At the r²SCAN level, CeTl2O3 in No. 12 shows a formation energy per atom of -2.05 eV atom⁻¹.
According to r2SCAN+U, InMn7Ag7EuF48 in No. 1 has a formation energy per atom of -2.23 eV atom⁻¹.
At the r2SCAN+rVV10 level, gamma-In2Se3 in No. 169 shows a formation energy per atom of -0.67 eV atom⁻¹. Experimentally, In2Se3 (phase not stated) has a formation enthalpy of -345.6 kJ/mol (298 K).
At the r²SCAN level, MoSb2Te in No. 2 shows a formation energy per atom of -0.14 eV atom⁻¹.
According to r²SCAN, TeO2 in No. 62 has a formation energy per atom of -1.02 eV atom⁻¹. When TeO2 (P41212) is measured, the formation enthalpy is -321.96 kJ/mol (298 K).
At the r2SCAN+rVV10 level, UV2O10Se in No. 2 shows a formation energy per atom of -2.32 eV atom⁻¹.
According to HSE06, V4HfO12 in No. 4 has a formation energy per atom of -2.61 eV atom⁻¹.
According to r2SCAN+U, Cu3Ge2Nb2O12 in No. 12 has a formation energy per atom of -1.92 eV atom⁻¹.
According to r²SCAN, W7Na16TeO32 in No. 215 has a formation energy per atom of -2.23 eV atom⁻¹.
At the HSE06 level, orthorhombic TiGd2O5 shows a formation energy per atom of -3.52 eV atom⁻¹.
At the r2SCAN+U+rVV10 level, CuMgTe2Se2O10 in P-1 shows a formation energy per atom of -1.26 eV atom⁻¹.
At the r2SCAN+rVV10 level, Ga5Cu3As2Te6 in No. 217 shows a formation energy per atom of -0.34 eV atom⁻¹.